DFT results

According to LAK, LuNiGa4 (space group Cmcm) (r2SCAN structure, axes a < c < b) has a ballistic-limit conductance per cross-sectional area, current crossing the (001) plane of 0.510 ×10¹⁵ S/m², a ballistic-limit conductance per cross-sectional area, current crossing the (100) plane of 0.581 ×10¹⁵ S/m², a ballistic-limit conductance per cross-sectional area, current crossing the (010) plane of 0.343 ×10¹⁵ S/m², a ballistic-limit conductance per cross-sectional area, current crossing the (110) plane of 0.567 ×10¹⁵ S/m², a ballistic-limit conductance per cross-sectional area, current crossing the (101) plane of 0.562 ×10¹⁵ S/m² and a ballistic-limit conductance per cross-sectional area, current crossing the (011) plane of 0.483 ×10¹⁵ S/m².
According to r2SCAN+rVV10//rev-vdW-DF2, CH$_3$N(CH$_2$)CH$_3$* → CH$_3$N(CH$_2$)CH$_2$* + H* on Al/Ir-terminated IrAl(110) (remark: the same calculation in rev-vdW-DF2 missed its lab check) has an E$_{TS}$ − E$_{IS}$, with the adsorbed reactant as initial state of 0.43 eV.
According to HSE06 on r2SCAN geometries, an O atom (bonded to 2 In, 1 Ga and 1 Zn; 2.67 Å from the defect) at interstitial H (charge -1; as H on metal; nearest metals In at 1.8 Å, In at 2.2 Å, Zn at 2.4 Å, In at 2.5 Å and In at 3.1 Å) in non-crystalline In–Ga–Zn oxide with [In]:[Ga]:[Zn] = 4:2:3 (remark: such values missed their lab check; a learned potential made the glass; usually not the lowest form at this charge) has a ¹⁷O C_Q of -2.64 MHz.
According to PBE0-D3(BJ)//ωB97X-D3(BJ), the gas-phase abstraction WCl6 + H → WCl5 + HCl (remark: the same calculation in ωB97M-V missed its lab check on activation energies; a lower saddle may exist; strong spin-orbit coupling is left out) has a Δ‡H at 298 K (doublet PES, referenced to separated reactants) of -5.9 kJ/mol.
According to RPBE, the P-doped (10$\bar{1}$1)[1$\bar{2}$10] symmetric tilt GB in hcp Ru (0.66 nm² per solute atom) (remark: only its sign in r2SCAN was checked against measurements) has a solute-induced change in the work of separation per solute atom in the Rice-Wang model, solute staying where cleavage leaves it (negative = embrittling) of -1.16 eV.
According to rev-vdW-DF2, Co(CO)$_3$(NO) on the bare rhodium (111) surface (molecular adsorption, coverage 1.01 nm⁻²) (remark: the same calculation in r2SCAN+rVV10 missed its lab check; at best metastable, as a reacted form is lower in r2SCAN+rVV10) has an adsorbate binding energy E$_b$ (more negative = stronger binding) of -3.20 eV.
According to transition-state theory on RPBE//r2SCAN+rVV10, the etch step (*Si)SiH(OH)2 + HCl(g) → *SiH + SiHCl(OH)2(g) (HCl breaking the last Si-Si back bond) on Si(111), with one H on each top Si atom (1.15 nm² cell) (remark: r2SCAN+rVV10 missed its lab check on barriers) has a log base 10 of the number of barrier crossings per second per open site from the gas at 25 °C and 1 Torr of -22.2, a log base 10 of the number of barrier crossings per second per open site from the gas at 250 °C and 1 Torr of -11.9 and a log base 10 of the number of barrier crossings per second per open site from the gas at 600 °C and 1 Torr of -6.2.
According to PBEsol on rescaled r2SCAN geometries, a free-standing 1.71 nm thick (110) film of nickel disilicide (space group No. 225) (9 ML, T = 300 K, I ∥ [001]) (remark: not checked against measurements) has a ballistic conductance per unit width at E − E$_F$ = -0.2 eV of 9.94 G₀/nm, a ballistic conductance per unit width at E − E$_F$ = -0.1 eV of 11.0 G₀/nm, a ballistic conductance per unit width at E − E$_F$ = +0.1 eV of 12.6 G₀/nm and a ballistic conductance per unit width at E − E$_F$ = +0.2 eV of 13.3 G₀/nm.
At the rev-vdW-DF2 level, SiCl$_4$/MoSi$_2$(110) (tetragonal phase, Mo/Si-terminated) (remark: this method missed its lab check) shows an adsorption energy ΔE$_{ads}$ (exothermic negative) of -1.82 eV and a formation energy taking HCl(g), SiH$_4$(g) and H$_2$(g) as reference states of -4.98 eV.
At the ωB97M-V//ωB97X-D3(BJ) level, gaseous Ru(iPrCp) (name: (isopropylcyclopentadienyl)ruthenium) (remark: not checked against measurements; a ground state's spin is unsure) shows an adiabatic electron affinity E$_{ea}$ of 0.40 eV and a vertical detachment energy of the anion of 0.36 eV.
According to B3LYP-D4/C-PCM, the second intermediate (INT2) in Si-N bond cleavage by OH⁻(aq) in silicon nitride represented by the cluster Si(NH$_2$)$_3$-NHSi(NH$_2$)$_3$ (3 further explicit waters, etchant at 1 mol/L, associative path; at this point: adduct) has a Si–N distance to the leaving group of 1.760 angstrom, a new Si–O bond length of 1.742 angstrom and an angle between the newly formed bond and the leaving-group bond of 96 °.
At the HSE06 on r2SCAN geometries level, an O atom (bonded to 1 In, 1 Ga and 2 Zn; 3.00 Å from the defect) at interstitial H (charge -1; as H on metal; nearest metals Ga at 1.5 Å, Ga at 2.5 Å, Ga at 2.6 Å, Zn at 3.2 Å and Ga at 3.4 Å) in low-density amorphous InGaZnO$_4$ (5.53 g/cm³) (remark: such values missed their lab check; a learned potential made the glass; usually not the lowest form at this charge; includes a lasting rearrangement of the glass) shows a ¹⁷O C_Q of -2.84 MHz.
According to r2SCAN, interstitial hydrogen paired with a silicon substitutional on zirconium in monoclinic zirconium dioxide (lowest-energy configuration for each charge state) (remark: not checked against measurements) has a V$_{rel}$ (q = +1, E$_F$ = VBM) of 5.1 Å^3, an Ω$_{rel}$ for q = +1 with E$_F$ at the conduction-band minimum of 5.2 Å^3, a dΔE_f/dε for (001) in-plane biaxial strain (positive in tension), q = +1, ε$_F$ = 0 at the VBM of 101 meV/% and a strain coefficient of the formation energy for uniaxial stress along [100], tension positive, charge state q = +1, E$_F$ = VBM of 62 meV/%.
At the optB88-vdW//rev-vdW-DF2 level, Al(CH$_3$CH(CH$_2$)CH$_3$)2(Me-amd) on Al/Ni-terminated NiAl(110) (Me-amd: N,N'-dimethylacetamidinate) (remark: the same calculation in rev-vdW-DF2 missed its lab check on binding energies) shows a harmonic-oscillator adsorption free energy at 10 Pa, 200 °C of 0.04 eV, a harmonic-oscillator adsorption free energy at 10 Pa, 300 °C of 0.39 eV and a harmonic-oscillator adsorption free energy at 10 Pa, 400 °C of 0.73 eV.
According to PBE0-D3(BJ)//ωB97X-D3(BJ), the Cl-loss channel forming MoCl$_4$(NCO)⁻ in DEA to gaseous MoCl$_5$(NCO) (remark: not checked against measurements) has a 0 K thermochemical threshold energy of -2.67 eV.
At the scalar-relativistic r2SCAN level, the isolated neutral O–Tc diatomic system (lowest-lying electronic state obtained) shows an excitation energy from the lowest to the next electron configuration found at 0.15 Å of 0.22 eV, an excitation energy from the lowest to the next electron configuration found at 0.2 Å of 0.53 eV, an excitation energy from the lowest to the next electron configuration found at 0.25 Å of 0.60 eV, an excitation energy from the lowest to the next electron configuration found at 0.3 Å of 0.51 eV, an excitation energy from the lowest to the next electron configuration found at 0.35 Å of 0.33 eV and an excitation energy from the lowest to the next electron configuration found at 0.4 Å of 0.15 eV.